When the (10-10) surface plane of CuBiS2 (No. 166) (t_film = 10.8 Å) is calculated with SOGGA (remark: doubtful: it includes the strain energy of another functional's geometry), the surface energy per unit area is 0.44 J/m².
When the (110) surface plane of ZrCo2Al (No. 225) (t_film = 6.4 Å) is calculated with HSE06 hybrid DFT (remark: doubtful: it includes the strain energy of another functional's geometry), the surface energy per unit area is 2.03 J/m².
When the (10-10) surface plane of Sc3CuZn3Si2 (No. 189) (t_film = 11.1 Å) is calculated with r2SCAN+D3(BJ), the surface energy per unit area is 2.06 J/m².
We ran HSE06 hybrid DFT on the (010) surface plane of Y6PtZn5 (No. 65) (t_film = 22.3 Å) (remark: doubtful: it includes the strain energy of another functional's geometry) and found that its surface energy per unit area is 1.17 J/m².
We ran DFT (PBEsol) on the (001) surface plane of Au5Sn4 (No. 87) (t_film = 6.1 Å) and found that its surface energy per unit area is 0.47 J/m².
When the (10-11) surface plane of PrAl2Si2 (No. 164) (t_film = 6.4 Å) is calculated with PBEsol+SOC, the surface energy per unit area is 0.91 J/m².
We ran HISS on the (110) surface plane of CoPt2Ni4 (No. 12) (t_film = 10.0 Å) (remark: doubtful: it includes the strain energy of another functional's geometry) and found that its surface energy per unit area is 1.83 J/m².
When the (100) surface plane of Rh2Si (No. 62) (t_film = 5.4 Å) is calculated with HSE06 hybrid DFT (remark: doubtful: it includes the strain energy of another functional's geometry), the surface energy per unit area is 2.37 J/m².
We ran DFT (PBEsol) on the (100) surface of Mo3CrC4 (Imm2) (5.7 Å film) and found that its surface energy per unit area is 3.66 J/m².
We ran SevenNet-0 (machine-learned potential) on the (100) surface plane of La4Cu2O (No. 139) (t_film = 12.3 Å) and found that its surface energy per unit area is 0.50 J/m².
When the (0001) surface of BaPb3 (R-3m) (14.3 Å film) is calculated with DFT (PBEsol), the surface energy per unit area is 0.44 J/m².
We ran r2SCAN meta-GGA on the (010) surface of Ni2GeSi (Pmc21) (5.6 Å film) and found that its surface energy per unit area is 2.13 J/m².
We ran SevenNet-l3i5 (machine-learned potential) on the (010) surface plane of WCrO4 (No. 65) (t_film = 6.7 Å) (remark: not the ground state) and found that its surface energy per unit area is 0.67 J/m².
When the (10-10) surface plane of HfPdSi (No. 189) (t_film = 18.9 Å) is calculated with rev-vdW-DF2 (remark: doubtful: it includes the strain energy of another functional's geometry), the surface energy per unit area is 2.20 J/m².
When the (100) surface plane of Sr2HgAsSb (No. 36) (t_film = 6.9 Å) is calculated with r2SCAN+D3(BJ), the surface energy per unit area is 0.79 J/m².
When the (001) surface plane of TaNb2Ge6 (No. 21) (t_film = 20.2 Å) is calculated with r2SCAN meta-GGA, the surface energy per unit area is 1.82 J/m².
We ran DFT (PBEsol) on the (110) surface of CaLa5 (P4/mmm) (5.1 Å film) and found that its surface energy per unit area is 0.78 J/m².
We ran r2SCAN meta-GGA on the (0001) surface plane of Ir2Rh (No. 164) (t_film = 13.2 Å) and found that its surface energy per unit area is 2.47 J/m².
When the (010) surface of CoPS (P21/c) (13.4 Å film) is calculated with SG4 (remark: doubtful: it includes the strain energy of another functional's geometry), the surface energy per unit area is 1.68 J/m².
We ran DFT (PBEsol) on the (110) surface plane of Fe4Co3Pd (No. 141) (t_film = 8.1 Å) and found that its surface energy per unit area is 2.28 J/m².
When the (100) surface of SnSi4C (Imm2) (5.4 Å film) is calculated with DFT (PBEsol), the surface energy per unit area is 0.98 J/m².
We ran HSEsol on the (010) surface of La6CuSe5 (C2/m) (19.1 Å film) (remark: doubtful: it includes the strain energy of another functional's geometry) and found that its surface energy per unit area is 0.96 J/m².
When the (100) surface plane of MgZn2Al2 (No. 139) (t_film = 7.7 Å) is calculated with PET-MAD-S 1.6 (machine-learned potential), the surface energy per unit area is 1.10 J/m².
When the (100) surface plane of Ba8Ca (No. 139) (t_film = 19.1 Å) is calculated with r2SCAN meta-GGA, the surface energy per unit area is 0.40 J/m².
When the (11-20) surface plane of RbScHgBr6 (No. 149) (t_film = 7.1 Å) is calculated with HSE06 hybrid DFT, the surface energy per unit area is 0.05 J/m².
When the (010) surface plane of Pt6Ni5Si (No. 65) (t_film = 11.5 Å) is calculated with DFT-LDA (remark: doubtful: it includes the strain energy of another functional's geometry), the surface energy per unit area is 2.81 J/m².
When the (10-10) surface plane of YbCuBi (No. 186) (t_film = 15.9 Å) is calculated with rev-vdW-DF2 (remark: doubtful: it includes the strain energy of another functional's geometry), the surface energy per unit area is 1.11 J/m².
When the (111) surface of L12 ZrPt3 (Pm-3m) (6.9 Å film) is calculated with r2SCAN+D3(BJ), the surface energy per unit area is 2.43 J/m².
When the (010) surface of Pb3SnS4 (C2/m) (6.2 Å film) is calculated with r2SCAN+SOC (remark: doubtful: it includes the strain energy of another functional's geometry), the surface energy per unit area is 0.50 J/m².
When the (11-20) surface of Ba2AuCuAs2 (P-6m2) (11.0 Å film) is calculated with PET-MAD-S 1.6 (machine-learned potential), the surface energy per unit area is 0.68 J/m².
When the (11-20) surface plane of CaHg2 (No. 191) (t_film = 4.9 Å) is calculated with HSEsol (remark: doubtful: it includes the strain energy of another functional's geometry), the surface energy per unit area is 0.77 J/m².
We ran HSEsol on the (001) surface of CaPb4S5 (Immm) (10.4 Å film) (remark: doubtful: it includes the strain energy of another functional's geometry) and found that its surface energy per unit area is 0.63 J/m².